Computed values

bare Mo(110), surface Mo atom (bonded to 10 Mo, and to C and Ru of the adsorbate; level with the adsorbate-free surface's top heavy atom) beside intact adsorbed (2,4-dimethylpentadienyl)(ethylcyclopentadienyl)ruthenium, coverage 0.89 per nm²; r²SCAN on r²SCAN+rVV10 geometries (remark: partly dissociated, with a bond stretched by over 18%); ground-state q_Bader(Mo) 0.37 e; atoms-in-molecules (AIM) charge on Mo with the core vacancy present and its charge counted -0.10 e
titanium silicocarbide (space group P6₃/mmc), substitutional Mo impurity at the Ti site, most favorable crystallographically distinct site; r²SCAN; q_Bader(Mo) 0.95 e; Mo site moment, m(Mo) 0 μ_B; relaxation volume -1.9 Å3; closest Mo-C contact 2.10 Å; closest Mo-Si contact 2.66 Å
bare (101̄0) face of GaN, Mo atom (bonded to 6 F, and to N of the surface) of intact adsorbed MoF6, surface coverage 1.01 nm⁻²; r²SCAN on r²SCAN+rVV10 geometries (remark: less sure, as electrons probably drifted into a level that the hole pulls down); atoms-in-molecules (AIM) charge on Mo with the core vacancy present and its charge counted 2.53 e; adsorbate Bader electron gain in the core-hole state (overstates charge transfer) 0.91
2H-molybdenum(IV) sulfide, complex of a substitutional F impurity at the S site and a substitutional O impurity at the S site, 2H polytype, at the measured lattice, charge -1, atom: Mo with 1 O at 2.06 Å, 1 F at 2.14 Å and 4 S at 2.38 to 2.41 Å, 2.1 Å from the defect; r²SCAN; Mo Bader charge q (ground state) 1.45 e; Δq_Bader(Mo) relative to the pristine bulk 0.19 e
iridium dioxide (space group P4₂/mnm), Mo diffusion by exchange with a vacancy, occupying the Ir lattice site, associated with a missing Ir atom; r²SCAN; Bader charge on Mo at the saddle point 2.71 e; Mo magnetic moment at the saddle point 0.01 μ_B; relaxation volume at the saddle point 5.2 Å3; d_min(Mo-O) at the TS 1.77 Å
an extra Mo atom in amorphous Ta3N5, charge +6, mean over cells; r²SCAN (remark: a learned potential made the glass); Bader net charge q_B of Mo at the initial site of the migration path 2.37 e; total magnetisation at the starting point of the migration path 0.0 μ_B; minimum Mo–neighbour separation at the beginning of the migration path 1.83 Å; deformation energy of the glass, initial site of the hop 8.30 eV